Computed values

In-Ga-Zn oxide (amorphous, 5:1:3 metal atomic ratio), O atom (bonded to 3 In and 1 Zn; 3.24 Å from the defect) at an O vacancy (charge +2; the missing O was bonded to 3 In and 1 Zn; nearest metals Zn at 2.1 Å, In at 2.5 Å, In at 2.6 Å, In at 2.8 Å and Zn at 3.1 Å) / LAK on r2SCAN geometries (remark: such values missed their lab check; a learned potential made the glass; includes a lasting rearrangement of the glass) / ¹⁷O quadrupolar coupling constant C_Q -2.53 MHz
neutral Si–O bond hydrolysis in SiF₃–OSiH₃ (SiO₂ cluster model) in water, extra explicit H2O: 2, medium: pure water, mechanism: associative / ωB97M-V/C-PCM//B3LYP-D4 (remark: this method missed its lab check) / relative Gibbs energy of TS4 (Si-O bond breaking, 25 °C, separated reactants set to zero) 34.6 kJ mol⁻¹ / free energy of the product complex with respect to the isolated reactants at 25 °C 32.4 kJ mol⁻¹
melt-quenched amorphous InGaZnO₄ (quench rate 3 K/ps), In atom (bonded to 5 O; to 6 O without the defect; 3.65 Å from the defect) at an O vacancy with one H 2.2 Å away (charge -1; as H on metal; the missing O was bonded to 1 In, 1 Ga and 2 Zn; the metals nearest to the vacant site are Ga at 1.7 Å, Zn at 1.8 Å, Zn at 2.3 Å, In at 2.4 Å and Zn at 2.9 Å) / HSE06 on r2SCAN geometries (remark: such values missed their lab check, which had only other elements; a learned potential made the glass; metals trap two of the electrons, and in HSE06 such forms are almost never as stable as charge +1) / C_Q(¹¹⁵In) -285 MHz
added Mn atom in organosilicate glass (SiCOH), methyl-to-silicon ratio 2:3, charge state 0, averaged over cells / PBEsol on r2SCAN geometries (remark: not checked against measurements; the glass is a bond-switching model) / migration barrier over 10 Å from the lowest-energy site 1.87 eV
Ru(C₂H₄)Cl₃* on Al/Ru-terminated RuAl(110) / optB88-vdW//rev-vdW-DF2 (remark: the same calculation in rev-vdW-DF2 missed its lab check) / energy of formation from Ru(s), CH₄(g), HCl(g) and H₂(g) -1.58 eV
ordered Hf₀.₅Zr₀.₅O₂ in Pc, no. 7, aluminum–yttrium complex (Al(Hf)–Y(Hf)), polar orthorhombic phase, Hf and Zr in alternate (001) planes, charge -1, spin 1/2, about C1 symmetry, nucleus: Y with 7 O at 2.14 to 2.56 Å, part of the defect, 2.56 Å from the atom with the most spin / PBEsol on HSE06 geometries (remark: this charge is never the stable one) / N↑ − N↓ in the atom's Voronoi cell 0.001 electrons
β-Si3N4(0001) with 6.0 NH2 and 6.0 NH per nm², band of the rock of CH3 bonded to C (mixed with the Mo-N stretch of N bonded to C and Mo; the highest in wavenumber of 4 such; one mode per cell) at the reacting site after the step N-H* + Mo(NtBu)2(NMe2)2 → N-Mo(NtBu)2(NMe2)* + HNMe2, 1.5 nm² cell / r2SCAN+rVV10 (remark: such values missed their lab check in r2SCAN+rVV10; the product may have lower forms) / harmonic wavenumber 1175 1/cm / harmonic frequency with H replaced by D 1044 1/cm
rutile TiO₂ with 1 Ti replaced by Ga and 1 by P in a supercell of 16 formula units, space group P1, lowest-energy configuration sampled, fully relaxed at zero pressure, a ≤ b in the parent rutile frame / PBEsol (remark: the same calculation in r2SCAN+rVV10 missed its lab check; the rutile cell can't hold a distortion that may lower it; the cell is polar, so this may be a frozen ferroelectric's response; undoped rutile TiO2 comes out much too soft) / frequency of the a-polarised soft phonon 66 1/cm / soft-mode frequency along the b axis 66 1/cm / wavenumber of the soft transverse optical phonon polarised along c 76 1/cm / fraction of the a-axis ionic permittivity due to the soft mode 0.31 / soft-mode dielectric strength normalised to the sum over all polar phonons (E ∥ b) 0.31 / c-axis soft-mode contribution normalized to the c-axis ionic dielectric constant 0.29
cubic Nb in Im-3m, no. 229, Ti_Nb at the 1/2⟨111⟩ screw dislocation, b = 1/2⟨111⟩, line direction ⟨111⟩, defect spacing of 8.5 Å along the line / PBEsol / bulk value of the shortest Ti bond length 2.84 Å / Löwdin partial charge of Ti in bulk material 0.40 e
wurtzite GaN in P6₃mc, no. 186, gallium-site lithium, neutral defect with 2 unpaired electrons, concentration 1 × 10²⁰ cm⁻³, T = 300 K, RTA / PBEsol (partly with r2SCAN force constants) + T-matrix and Boltzmann transport (remark: the same calculation in r2SCAN missed its lab check; leaves out scattering by the defect's spin or reorientation; the change in the bonds probably reaches beyond the atoms calculated; from a small supercell, whose images affect the defect strongly; sensitive to a small gap between the defect's levels) / frequency up to which the spectral thermal conductivity integrates to 50% of κ_lat 2.0 THz / phonon mean free path ℓ at which the normalised accumulated κ is 50% 680 nm
the reaction Ru(cyclo[CCHCHCHCHCH])(chd)* → Ru(chd)* + cyclo[CCHCHCHCHCH]* on Ru(0001) precovered with 7.5 CO per nm², 1.59 nm² cell, chd: 1,3-cyclohexadiene / r2SCAN+rVV10//rev-vdW-DF2 (remark: the same calculation in rev-vdW-DF2 missed its lab check on clean surfaces' barriers; an adsorbate's ring lies on the surface, and has nearly left its metal) / energy barrier for the surface reaction from the adsorbed initial state 0.55 eV
gaseous La(OH)(OEt)2, name: diethoxo(hydroxo)lanthanum / ωB97M-V//ωB97X-D3(BJ) (remark: not checked against measurements) / vertical ionization energy 9.12 eV / adiabatic ionization energy (AIE) 8.18 eV / vertical electron affinity EA_v 0.21 eV / adiabatic electron affinity (EA_a) 0.30 eV / vertical detachment energy of the anion 0.43 eV